Simulation summary

| Compound | Symmetry | Case | Method | Remark | Result |
|---|---|---|---|---|---|
| MgPt$_5$As | P4/mmm, No. 123 | Si substituting for As, substituted fraction x = 1/4 | PBEsol | - | density of states within about 0.4 eV of the Fermi level 0.489 states/eV per atom |
| (11$\bar{2}$0)-oriented Ti$_4$C$_3$O surface | R$\bar{3}$m, No. 166 | 4.6 Å slab | r²SCAN | - | calculated band gap 0.0 eV |
| Ta$_4$ReWMn$_2$ | Pmm2, No. 25 | - | MACE-MPA-0 (machine-learned potential) | - | transverse speed of sound in a polycrystal 2.823 km/s; elastic Debye temperature 375.6 K |
| CoCl$_3$ | - | neutral vacancy on the Cl sublattice in a sheet, 32-atom supercell | mBEEF | doubtful | electron affinity 6.8 eV |
| WSnS4 | Cm | - | rVV10 | - | bulk modulus 34 GPa |
| Mg$_3$NbCo$_8$ | P3m1, No. 156 | neutral vacancy on the Mg sublattice (next to 12 Co, 1 Mg and 3 Nb), 36-atom supercell | r2SCAN+rVV10 | doubtful | net spin moment of the cell 36.33 μB |
| CaCu$_3$ | R$\bar{3}$m, No. 166 | - | PET-MAD-S 1.6 (machine-learned potential) | - | volume 18 Å³/atom |
| La$_2$Pt$_3$IrSn$_4$ | C222, No. 21 | - | r²SCAN | - | lattice constant a 6.457 Å; lattice constant b 6.482 Å; lattice constant c 10.76 Å |
| Ta2V3Co | R-3m | neutral V vacancy, 24-atom cell, from the pure elements | PBEsol | - | formation energy 2.6 eV |
| NbSn$_2$PtS$_8$ | P2/m, No. 10 | 2D slab, 1 layer thick | r2SCAN+D3(BJ) | - | formation energy -0.6 eV/atom |
| Sc$_3$In$_3$Ga$_2$N$_8$ | C2/m, No. 12 | neutral Ga antisite on the In site (site 1 of 2), 48-atom supercell | GW (G0W0@PBEsol) | - | calculated widest gap near the Fermi level 1.988 eV; calculated gap between filled and empty levels 1.988 eV |
| Sr$_4$CaZn | P4/mmm, No. 123 | - | HISS | - | volume 46 Å³/atom |
| Co$_2$PtCu$_5$ | Cmmm, No. 65 | Ru substituting for Co (next to 2 Co and 10 Cu), substituted fraction x = 1/8 | HSEsol | doubtful | net spin moment of the cell 17.4 μB |
| (100)-oriented Ta$_8$Pt surface | I4/mmm, No. 139 | 14.4 Å slab | HSE06 | - | calculated band gap 0.0 eV |
| (110)-oriented MoCu$_4$ surface | I4/mmm, No. 139 | 7.2 Å slab | SG4 | - | density of states within about 0.2 eV of the Fermi level 0.608 states/eV per atom |
| CsRu2As2 | I4/mmm | neutral Ru-on-As antisite, 25-atom cell | HSE06 | - | density of states within about 0.4 eV of the Fermi level 0.366 states/eV per atom |
| SrCa3Zn8 | P3m1 | neutral Sr-on-Ca antisite (next to 3 Ca, 1 Sr and 12 Zn), 36-atom cell, from the pure elements | HSE06 | doubtful: it includes the strain energy of another functional's geometry | formation energy 0.4 eV |
| CoPtNi$_6$ | P$\bar{6}$m2, No. 187 | neutral Pt antisite on the Ni site (site 1 of 2), 24-atom supercell | PBEsol | - | density of states within about 0.4 eV of the Fermi level 1.465 states/eV per atom; spin polarisation near the Fermi level -63.66 %; net spin moment of the cell 17.87 μB; largest spin moment on one atom 1.893 μB |
| Pb$_2$Sn$_3$HgS$_6$ | P1, No. 1 | neutral vacancy on the Sn sublattice (site 1 of 3), 36-atom supercell | HSE06 | - | calculated widest gap near the Fermi level 0.682 eV; calculated gap between filled and empty levels 0.682 eV |
| Zr4CoP | P4/mcc | Rh substituting for Co, 1 in 4 | MN15-L | - | density of states within about 0.4 eV of the Fermi level 0.940 states/eV per atom |
| MgScNi | P4/mmm, No. 123 | - | r²SCAN | - | lattice constant a 3.191 Å; lattice constant c 10.39 Å |
| Ag$_2$CoSn$_3$Se$_8$ | R$\bar{3}$m, No. 166 | neutral vacancy on the Se sublattice (next to 1 Ag and 3 Sn), 28-atom host supercell, chemical potentials taken from the elemental phases | LDA | doubtful: it includes the strain energy of another functional's geometry | formation energy 1.6 eV |
| CaAg2GeS4 | I222 | (100) surface, 10.2 Å film | r²SCAN | - | electron affinity 4.4 eV |
| Al$_5$As$_3$Sb$_2$ | R3m, No. 160 | neutral As antisite on the Al site (site 5 of 5), 40-atom supercell | r²SCAN | - | mean outward shift of the defect site's first shell of neighbours 0.117 Å; largest shift of a host atom 0.130 Å |